First-principles data

## TaFeO$_4$ [P2/c, monoclinic]
r²SCAN results
incompressibility: 208 GPa

## InPtSc [P-62m, hexagonal], ISPIN = 1
r²SCAN results
incompressibility: 120 GPa

## Zn$_2$YLiSi$_2$ [P-3m1, trigonal]
r²SCAN results
incompressibility: 77 GPa

## WF3 [R-3c]
r²SCAN results
incompressibility: 30 GPa

## LaRuRhP2 [P4/nmm]
r²SCAN results
incompressibility: 120 GPa

## KInP2 [P21]
r2SCAN+rVV10 results
incompressibility: 33 GPa

## UCaO$_4$ [Cmmm, orthorhombic], ISPIN = 1
r²SCAN results
incompressibility: 115 GPa

## ZrLa$_2$S$_5$ [Pbam, orthorhombic]
r²SCAN results
incompressibility: 74 GPa

## Be$_3$P$_2$ [I-42d, tetragonal]
r²SCAN results
incompressibility: 93 GPa

## GaMo$_2$C MAX phase
r²SCAN results
incompressibility: 204 GPa

## GaYO$_3$ [P6$_3$/mmc, hexagonal]
r²SCAN results
incompressibility: 180 GPa

## NaReO4 [Cmcm]
r²SCAN results
incompressibility: 12 GPa